First-principles data

- AgFe<sub>4</sub>V<sub>3</sub>O<sub>12</sub> (space group No. 12): PBE+U lattice constant a 10.26 Å, lattice constant b 7.703 Å, lattice constant c 7.456 Å, β of the conventional cell 133.2 °